| crystal | symmetry | method | ΔEf [eV per atom] |
|---|---|---|---|
| tetragonal W2RuNi | I4/mmm, no. 139 | DFT-r2SCAN | 0.0 |
| Hf3S | R-3c | PET-OMat-S (machine-learned potential) | -0.6 |
| triclinic Ag2InGaSeTe3 | P1, no. 1 | PET-OMAD-S (machine-learned potential) | -0.2 |
| trigonal MgScCu2Ga2 | P-3m1, no. 164 | r2SCAN+D3(BJ)-ATM+SOC | -0.4 |